## orthorhombic Ca6AuBi5 in No. 65
r²SCAN+rVV10 results
intraband plasma frequency: 4.77 eV
rms band velocity at the Fermi level: 7.98 ×10⁵ m/s
ρ0 × λ: 18.6 ×10⁻¹⁶ Ω m²
minimum plasma frequency: 4.16 eV
ωp,max: 5.64 eV
resistivity × MFP along the best axis: 15.2 ×10⁻¹⁶ Ω m²

## orthorhombic Ti4Sb2N in No. 55
DFT (r2SCAN) results
intraband plasma frequency: 2.42 eV
rms band velocity at the Fermi level: 2.46 ×10⁵ m/s
ρ0 × λ: 22.7 ×10⁻¹⁶ Ω m²
minimum plasma frequency: 2.00 eV
ωp,max: 2.90 eV
resistivity × MFP along the best axis: 16.5 ×10⁻¹⁶ Ω m²